Calculated properties

We ran harmonic transition-state theory on RPBE//rev-vdW-DF2 on the Langmuir–Hinshelwood step Si2H6* + Br* → SiH3SiH2* + HBr* on Br-precovered (7.4 Br per nm²), Si-terminated Mo3Si(110) (A = 1.35 nm²) (remark: the layer rearranges into a higher form than its reference, and a lower one may exist; the barrier may be too low, as DFT didn't follow the whole path) and found that its base-10 logarithm of the per-site forward rate constant in s⁻¹ at 200 °C and unit coverages is -10.4, its base-10 logarithm of the per-site forward rate constant in s⁻¹ at 300 °C and unit coverages is -6.6 and its base-10 logarithm of the per-site forward rate constant in s⁻¹ at 400 °C and unit coverages is -4.0.
We ran harmonic transition-state theory on rev-vdW-DF2 on adsorbed CHC → adsorbed C2 + adsorbed H on η2-CuAl(001) with Al/Cu termination, lattice axes labelled so that b < c < a (remark: this method missed its lab check on barriers) and found that its log10(k_1/s⁻¹), forward step, T = 200 °C is 4.1, its log10(k_1/s⁻¹), forward step, T = 300 °C is 5.5, its log10(k_1/s⁻¹), forward step, T = 400 °C is 6.5 and its base-10 logarithm of the per-site reverse rate constant in s⁻¹ at 300 °C and unit coverages is 7.6.
We ran harmonic transition-state theory on rev-vdW-DF2 on the reaction Rh(C2H4)2(acac)* → Rh(CH3C(O)CHC(CH2)O)(C2H4)2* + H* on Rh(211) precovered with 7.3 CO per nm² (1.78 nm² cell, acac: acetylacetonate) (remark: this method missed its lab check on clean surfaces' barriers; may be too fast, as any rise to the separated fragments isn't counted) and found that its log10(k_1/s⁻¹), forward step, T = 200 °C is 7.2, its log10(k_1/s⁻¹), forward step, T = 300 °C is 8.0, its log10(k_1/s⁻¹), forward step, T = 400 °C is 8.6 and its log10(reaction probability per collision from the gas) at 300 °C, site blocking by the layer ignored is 0.0.
We ran harmonic transition-state theory on optB88-vdW//rev-vdW-DF2 on the reaction N2O* → NO* + N* on Ru(0001) precovered with 9.8 CO per nm² (1.02 nm² cell) (remark: the same calculation in rev-vdW-DF2 missed its lab check on clean surfaces' barriers; the barrier may be too high, as the path starts above the reactants' lowest state) and found that its log10(k_1/s⁻¹), forward step, T = 200 °C is 9.1, its log10(k_1/s⁻¹), forward step, T = 300 °C is 9.6, its log10(k_1/s⁻¹), forward step, T = 400 °C is 9.9, its base-10 logarithm of the per-site reverse rate constant in s⁻¹ at 300 °C and unit coverages is -4.3 and its log10(reaction probability per collision from the gas) at 300 °C, site blocking by the layer ignored is 0.0.
When C2H2* dissociation to CHC* + H* at the (100) surface of iridium is calculated with harmonic transition-state theory on r2SCAN+rVV10//rev-vdW-DF2 (remark: the same calculation in rev-vdW-DF2 missed its lab check on barriers), the log10(k_1/s⁻¹), forward step, T = 200 °C is 4.7, the log10(k_1/s⁻¹), forward step, T = 300 °C is 6.3, the log10(k_1/s⁻¹), forward step, T = 400 °C is 7.3, the base-10 logarithm of the per-site reverse rate constant in s⁻¹ at 300 °C and unit coverages is 5.8 and the log10 of the reactive sticking coefficient at 300 °C is 0.0.
We ran harmonic transition-state theory on rev-vdW-DF2 on the reaction MoO2I2* → MoO2I* + I* on Mo(110) precovered with 7.1 CH3 per nm² (1.12 nm² cell) (remark: this method missed its lab check on clean surfaces' barriers; the barrier may be too high, as the path starts above the reactants' lowest state; the saddle has no imaginary mode on a rigid slab; DFT didn't follow the whole path; may be too fast, as any rise to the separated fragments isn't counted) and found that its log10(k_1/s⁻¹), forward step, T = 200 °C is 2.6, its log10(k_1/s⁻¹), forward step, T = 300 °C is 4.3, its log10(k_1/s⁻¹), forward step, T = 400 °C is 5.4 and its log10(reaction probability per collision from the gas) at 300 °C, site blocking by the layer ignored is 0.0.
We ran harmonic transition-state theory on RPBE//rev-vdW-DF2 on AlHF2* → AlHF* + F* on the Al-terminated NiAl(100) surface and found that its log10(k_1/s⁻¹), forward step, T = 200 °C is 8.8, its log10(k_1/s⁻¹), forward step, T = 300 °C is 9.6, its log10(k_1/s⁻¹), forward step, T = 400 °C is 10.1, its base-10 logarithm of the per-site reverse rate constant in s⁻¹ at 300 °C and unit coverages is 5.8 and its log10 of the reactive sticking coefficient at 300 °C is 0.0.
When the reaction Mo((CH3)3CN)2(N(CH3)2)2* → Mo((CH3)3CN)2(CH3NCH2)(N(CH3)2)* + H* on Si-terminated tetragonal MoSi2(112) precovered with 4.8 H per nm² (A = 1.65 nm²) is calculated with harmonic transition-state theory on RPBE//rev-vdW-DF2 (remark: the barrier may be far too high, as the path may not begin at the reactant's lowest pose; the surface itself rearranges; the layer rearranges into a higher form than its reference, and a lower one may exist; may be too fast, as any rise to the separated fragments isn't counted; the reactant is unbound in this method, so this means little), the log10(k_1/s⁻¹), forward step, T = 200 °C is -7.7, the log10(k_1/s⁻¹), forward step, T = 300 °C is -4.3 and the log10(k_1/s⁻¹), forward step, T = 400 °C is -2.0.
When the reaction SiCl4* → SiCl3* + Cl* on Si-terminated CoSi2(111) precovered with 2.7 Me-amd per nm² (1.49 nm² cell, Me-amd: N,N'-dimethylacetamidinate) is calculated with harmonic transition-state theory on r2SCAN+rVV10//rev-vdW-DF2 (remark: the same calculation in rev-vdW-DF2 missed its lab check on clean surfaces' barriers; the layer has a lower arrangement that the search missed; the barrier may be too low, as DFT didn't follow the whole path; may be too fast, as any rise to the separated fragments isn't counted), the log10(k_1/s⁻¹), forward step, T = 200 °C is 5.3, the log10(k_1/s⁻¹), forward step, T = 300 °C is 6.8, the log10(k_1/s⁻¹), forward step, T = 400 °C is 7.8 and the log10(reaction probability per collision from the gas) at 300 °C, site blocking by the layer ignored is -4.0.
We ran harmonic transition-state theory on rev-vdW-DF2 on the reaction Ru(C6H6)* → Ru(cyclo[CCHCHCHCHCH])* + H* on Al/Ru-terminated RuAl(110) (remark: this method missed its lab check on barriers) and found that its log10(k_1/s⁻¹), forward step, T = 200 °C is 5.2, its log10(k_1/s⁻¹), forward step, T = 300 °C is 6.5 and its log10(k_1/s⁻¹), forward step, T = 400 °C is 7.4.
When the splitting of adsorbed Al(C2H5)2Cp into adsorbed Al(C2H5)2 and adsorbed cyclopentadienyl on Al/Ir-terminated IrAl(110) is calculated with harmonic transition-state theory on r2SCAN+rVV10//rev-vdW-DF2 (remark: the same calculation in rev-vdW-DF2 missed its lab check on barriers; an adsorbate's ring lies on the surface, and has nearly left its metal), the log10(k_1/s⁻¹), forward step, T = 200 °C is 4.1, the log10(k_1/s⁻¹), forward step, T = 300 °C is 6.0 and the log10(k_1/s⁻¹), forward step, T = 400 °C is 7.4.
When the reaction cyclo[C(CH3)(SiCl2)CHCHCHCH]* → cyclo[C(CH3)(SiCl)CHCHCHCH]* + Cl* on Si-terminated HfSi(210) (axes b < c < a) is calculated with harmonic transition-state theory on r2SCAN+rVV10//rev-vdW-DF2 (remark: the same calculation in rev-vdW-DF2 missed its lab check on barriers), the log10(k_1/s⁻¹), forward step, T = 200 °C is 12.7, the log10(k_1/s⁻¹), forward step, T = 300 °C is 13.0, the log10(k_1/s⁻¹), forward step, T = 400 °C is 13.1 and the base-10 logarithm of the per-site reverse rate constant in s⁻¹ at 300 °C and unit coverages is 7.1.
When the loss of one H atom from adsorbed Hf(CH3) to the Hf/N-terminated HfN(100) surface, leaving Hf(CH2)* and H* is calculated with harmonic transition-state theory on RPBE//rev-vdW-DF2 (remark: the barrier may be too low, as DFT didn't follow the whole path), the log10(k_1/s⁻¹), forward step, T = 200 °C is 7.2, the log10(k_1/s⁻¹), forward step, T = 300 °C is 8.1, the log10(k_1/s⁻¹), forward step, T = 400 °C is 8.8 and the base-10 logarithm of the per-site reverse rate constant in s⁻¹ at 300 °C and unit coverages is 4.9.
We ran harmonic transition-state theory on optB88-vdW//rev-vdW-DF2 on the reaction SiCl4* → SiCl3* + Cl* on Ru/Si-terminated CsCl-type RuSi(110) precovered with 3.1 PF3 per nm² (0.97 nm² cell) (remark: the same calculation in rev-vdW-DF2 missed its lab check on clean surfaces' barriers; DFT didn't follow the whole path; may be too fast, as any rise to the separated fragments isn't counted) and found that its log10(k_1/s⁻¹), forward step, T = 200 °C is 1.3, its log10(k_1/s⁻¹), forward step, T = 300 °C is 3.2, its log10(k_1/s⁻¹), forward step, T = 400 °C is 4.5 and its log10(reaction probability per collision from the gas) at 300 °C, site blocking by the layer ignored is -7.7.
We ran harmonic transition-state theory on rev-vdW-DF2 on the reaction (Cp)* → cyclo[CCHCHCHCH]* + H* on Si/Ti-terminated C54-TiSi2(131) (axes a < b < c) (remark: this method missed its lab check on barriers) and found that its log10(k_1/s⁻¹), forward step, T = 200 °C is -1.1, its log10(k_1/s⁻¹), forward step, T = 300 °C is 1.2, its log10(k_1/s⁻¹), forward step, T = 400 °C is 2.9 and its base-10 logarithm of the per-site reverse rate constant in s⁻¹ at 300 °C and unit coverages is 2.0.
We ran harmonic transition-state theory on optB88-vdW//rev-vdW-DF2 on the reaction NiCp(NO)* → Ni(NO)* + (Cp)* on Ni-terminated δ-Ni2Si(100) (axes b < a < c) precovered with 22.9 Ni per nm² (A = 1.05 nm²) (remark: the same calculation in rev-vdW-DF2 missed its lab check on clean surfaces' barriers; the saddle has no imaginary mode on a rigid slab; may be too fast, as any rise to the separated fragments isn't counted) and found that its log10(k_1/s⁻¹), forward step, T = 200 °C is 11.5, its log10(k_1/s⁻¹), forward step, T = 300 °C is 11.8, its log10(k_1/s⁻¹), forward step, T = 400 °C is 12.0 and its log10 of the reactive sticking coefficient at 300 °C is 0.0.
When the reaction Ni(iPr-dad)2* → Ni(CH3CH(CH3)NCHCHNC(CH3)CH3)(iPr-dad)* + H* on Ni/Si-terminated NiSi(111) precovered with 2.6 H per nm² (1.54 nm² cell, iPr-dad: 1,4-diisopropyl-1,4-diazabutadiene) is calculated with harmonic transition-state theory on r2SCAN+rVV10//rev-vdW-DF2 (remark: the same calculation in rev-vdW-DF2 missed its lab check on clean surfaces' barriers; may be too fast, as any rise to the separated fragments isn't counted), the log10(k_1/s⁻¹), forward step, T = 200 °C is 12.9, the log10(k_1/s⁻¹), forward step, T = 300 °C is 12.8 and the log10(k_1/s⁻¹), forward step, T = 400 °C is 12.8.
We ran harmonic transition-state theory on r2SCAN+rVV10//rev-vdW-DF2 on the reaction Ti(cyclo[CCHCHCHCH])(N(CH3)2)3* → Ti(N(CH3)2)3* + cyclo[CCHCHCHCH]* on Si-terminated TiSi(210) (axes b < c < a) (remark: the same calculation in rev-vdW-DF2 missed its lab check on barriers; an adsorbate's ring lies on the surface, and has nearly left its metal) and found that its log10(k_1/s⁻¹), forward step, T = 200 °C is 1.5, its log10(k_1/s⁻¹), forward step, T = 300 °C is 3.3 and its log10(k_1/s⁻¹), forward step, T = 400 °C is 4.6.
When the step ZrHBr3* + H* -> ZrBr3* + H2* over Al-terminated D0₂₃ ZrAl3(110) is calculated with harmonic transition-state theory on optB88-vdW//rev-vdW-DF2 (remark: the same calculation in rev-vdW-DF2 missed its lab check on barriers; only an estimate, as no saddle converged), the base-10 logarithm of the per-site forward rate constant in s⁻¹ at 200 °C and unit coverages is -3.3, the base-10 logarithm of the per-site forward rate constant in s⁻¹ at 300 °C and unit coverages is -0.4, the base-10 logarithm of the per-site forward rate constant in s⁻¹ at 400 °C and unit coverages is 1.6 and the base-10 logarithm of the per-site reverse rate constant in s⁻¹ at 300 °C and unit coverages is 4.9.
When the reaction ZrF4* + Si* → ZrF3* + SiF* on Si-terminated ZrSi2(021) (axes c < a < b) is calculated with harmonic transition-state theory on RPBE//rev-vdW-DF2 (remark: the saddle is only one stage's, and another may be higher; DFT didn't follow the whole path), the base-10 logarithm of the per-site forward rate constant in s⁻¹ at 200 °C and unit coverages is 10.5, the base-10 logarithm of the per-site forward rate constant in s⁻¹ at 300 °C and unit coverages is 11.1, the base-10 logarithm of the per-site forward rate constant in s⁻¹ at 400 °C and unit coverages is 11.6 and the base-10 logarithm of the per-site reverse rate constant in s⁻¹ at 300 °C and unit coverages is 6.4.
When scission of surface-bound (CH3)2NNH2 into surface-bound N(CH3)2 and NH2 on Pt(111) is calculated with harmonic transition-state theory on optB88-vdW//rev-vdW-DF2 (remark: the same calculation in rev-vdW-DF2 missed its lab check on barriers; no saddle was found on the path), the log10(k_1/s⁻¹), forward step, T = 200 °C is 9.0, the log10(k_1/s⁻¹), forward step, T = 300 °C is 10.1, the log10(k_1/s⁻¹), forward step, T = 400 °C is 10.8, the base-10 logarithm of the per-site reverse rate constant in s⁻¹ at 300 °C and unit coverages is 8.0 and the log10 of the reactive sticking coefficient at 300 °C is 0.0.